Simulation summary

Crystal, Symmetry, Theory, Density ρ [g/cm^3], Energy relative to the most stable decomposition products [meV per atom], Atomization energy per atom [eV atom⁻¹]
Ag₂Al₂STe₃, #5, r²SCAN+rVV10, 5.14, 37, 3.55
CdGeAs2N4, P21, r²SCAN+rVV10, 5.46, 237, 3.73